According to r2SCAN+rVV10, the polar Pca2₁ phase of ZrO$_2$ with 6.25 cat.% Er and compensating vacancies on 1.56% of O sites (on a (111) polar-phase template at +2% epitaxial strain, in its own energetically favored orientation, one Zr$_{30}$Er$_2$O$_{63}$ quasirandom configuration) has a mean Bader charge of Er of 2.21 e, a mean Bader charge of Zr of 2.69 e and a mean Bader charge of O of -1.35 e.